Simulation summary

formula, space group, case, method, calculated E_g [eV]
Al2Zn2Ti2Hf, "C2/m, #12", -, HSE12s, 0.00
C10H10F6IN2P, "C2/m, #12", under biaxial strain of -0.5% in the (100) plane, r²SCAN+D3(BJ), 3.83
C16H6S6, "C2/c, #15", -, rVV10, 1.38
ScSe5, "Cmcm, #63", -, HSE06+D3(BJ), 0.00
IrCo3, Imm2, +0.8% biaxial strain in the (001) plane, DFT (PBEsol), 0.00
ScAgSi2, P4/nmm, -, DFT (PBEsol), 0.00
ordered Bi2SSe0.5Te1.5, "Imm2, #44", -, HSE06 hybrid DFT, 0.00
ordered Al2.5Ga0.5P0.5Sb1.5Bi, "Cm, #8", -, SG4, 0.16